| Formula | Space group | Theory | Result |
|---|---|---|---|
| C₁₀H₁₆N₁₀OS₂ | P-1, no. 2 | r2SCAN+rVV10 | electrons per atom (filled shells, C 2p) 2.5; band centre from the valence band top (filled shells, C 2p) -5.79 eV; electrons per atom (filled shells, H 1s) 0.6; band centre from the valence band top (filled shells, H 1s) -7.69 eV; electrons per atom (filled shells, O 2p) 5.0; band centre from the valence band top (filled shells, O 2p) -4.12 eV |
| Nb₂Au₃ | I4/mmm, no. 139 | r2SCAN | colour CIELAB (L*) 80; colour CIELAB (a*) -2; colour CIELAB (b*) 4; colour CIELAB (C*) 4 |
| AmMoO₄Br | P-1, no. 2 | r2SCAN | electrons per atom (filled shells, Am 6d) 1.2; band centre from the valence band top (filled shells, Am 6d) -4.03 eV; electrons per atom (filled shells, Am 5f) 6.2; band centre from the valence band top (filled shells, Am 5f) -0.61 eV; electrons per atom (filled shells, Mo 4d) 3.4; band centre from the valence band top (filled shells, Mo 4d) -5.60 eV |
| ZnNi₄O₅ | Immm, no. 71 | r2SCAN+U | electron mass (along a) 0.30 m_e; electron mass (along c) 0.31 m_e; electron mass (along b) 0.31 m_e |
| Sr₃Ir₇Ga₂ | R-3m, no. 166 | r2SCAN | bulk modulus 165 GPa |
| ordered Ta₀.₂₅Nb₀.₇₅Se₂ | Pm, no. 6 | r2SCAN+rVV10 | electron mass within layers 2.1 m_e; electron density of states mass 5.5 m_e; effective density of conduction states at 300 K 3.3e+20 per cm³; distance to the next conduction band of its spin 0.03 eV; hole mass 2.7 m_e; hole mass within layers 1.9 m_e |
| CaIrSn | P4/nmm | r2SCAN+rVV10 | field gradient Vzz (Ca) -0.80 ×10²¹ V/m²; field gradient's asymmetry (Ca) 0.00; quadrupole coupling size (Ca) 0.793 MHz; highest NQR line (Ca) 0.170 MHz; field gradient Vzz (Sn) -4.05 ×10²¹ V/m²; field gradient's asymmetry (Sn) 0.00 |
| SrCa₂MgAu₄ | R-3m, no. 166 | r2SCAN | resistivity times mean free path along worst axis 19.0 ×10⁻¹⁶ Ω m² |